DFT results

HSE06 ΔSCF on r²SCAN+rVV10 geometries run on hydroxylated wurtzite ZnO(0001), with 5.6 bridging OH per nm², surface O atom (bonded to Zn, and to Si of the adsorbate; 0.1 Å above the adsorbate-free surface's top heavy atom) beside the adsorbed product of the step O-H* + SiH(NMe2)3 → O-SiH(NMe2)2* + HNMe2, coverage 0.92 per nm² (remark: its lab check passed, but had no case like this; the slab has an unscreened polarization field; the slab's own field lowers the top's lines by roughly 0.2 eV against the substrate's; the product may have lower forms) finished: core-level O 1s binding energy (from the vacuum level of the adsorbate-free surface, calibrated to one measured line) = 533.68 eV, core-level O 1s binding-energy shift (relative to the substrate's own line) = 0.56 eV
HSE06 ΔSCF on r²SCAN+rVV10 geometries run on monoclinic HfO2(001) hydroxylated to 7.6 bridged OH groups/nm², surface O atom (bonded to 2 Hf, and to Hf of the adsorbate; accepting an H bond from O; 0.2 Å below the adsorbate-free surface's top heavy atom) beside intact adsorbed Hf(NMe2)4, θ = 0.95 nm⁻² (remark: its lab check passed, but had no case like this; at best metastable, as a reacted form is lower) finished: core-level O 1s binding energy (from the vacuum level of the adsorbate-free surface, calibrated to one measured line) = 535.30 eV, core-level O 1s binding-energy shift (relative to the substrate's own line) = -0.01 eV
r²SCAN ΔSCF on r²SCAN+rVV10 geometries run on hydroxylated α-Al2O3(0001), with 15.3 bridging OH per nm², surface O atom (bonded to H and 2 Al, and to Al of the adsorbate; donating an H bond to O; 0.2 Å above the adsorbate-free surface's top heavy atom) beside the adsorbed product of the step O-H* + AlMe3 → O-AlMe2* + CH4, coverage 0.73 per nm² (remark: its lab check passed, but had no case like this; the product may have lower forms) finished: core-level O 1s binding energy (from the vacuum level of the adsorbate-free surface, calibrated to one measured line) = 536.73 eV, core-level O 1s binding-energy shift (relative to the substrate's own line) = 2.49 eV, initial-state part of the O 1s shift (relative to the substrate's own line) = 1.85 eV, final-state (screening) part of the O 1s shift (relative to the substrate's own line) = 0.64 eV
HSE06 ΔSCF on r²SCAN+rVV10 geometries run on amorphous SiO2 with 4.1 OH groups/nm², O atom (in C3H7O2V; bonded to V) of the adsorbed product of the step O-H* + O-VO(OiPr)2* → (O)2VO(OiPr)* + iPrOH (earlier: VO(OiPr)3 binds at O-H and loses OiPr as iPrOH), θ = 0.69 nm⁻² (remark: its lab check passed, but had no case like this; one small patch, and a learned potential made the glass; the surface is metastable, as it has a lower form; the product may have lower forms) finished: core-level O 1s binding energy (from the vacuum level of the adsorbate-free surface, calibrated to one measured line) = 537.42 eV, core-level O 1s binding-energy shift (relative to the substrate's own line) = -0.74 eV
r²SCAN ΔSCF on r²SCAN+rVV10 geometries run on hydroxyl-terminated beta-Ga2O3 (010) surface carrying 5.8 OH/nm² at terminal sites and 5.8 OH/nm² at bridging sites, surface O atom (bonded to H, and to O of the adsorbate; 0.2 Å above the adsorbate-free surface's top heavy atom) beside reacted atomic O (turned into HO2 (with OH from the slab, on Ga)), θ = 0.73 nm⁻² (remark: its lab check passed, but had no case like this; other products may be lower; less sure, as electrons probably drifted into a level that the hole pulls down) finished: core-level O 1s binding energy (from the vacuum level of the adsorbate-free surface, calibrated to one measured line) = 538.84 eV, core-level O 1s binding-energy shift (relative to the substrate's own line) = 3.10 eV, final-state (screening) part of the O 1s shift (relative to the substrate's own line) = 1.14 eV